{"formula": "K₂BaMnV₂O₈", "sg": "P3̄m1", "case": "-1% (112̄0) biaxial strain", "xc": "GGA-PBEsol", "remark": "doubtful", "directional harmonic mean hole mass ⟨1/m_h*⟩⁻¹ [m_e]": 7.078}
{"formula": "La-Au-Ag compound LaAu₄Ag", "sg": "F4̄3m", "xc": "r2SCAN meta-GGA", "atomic volume [Å3/atom]": 20}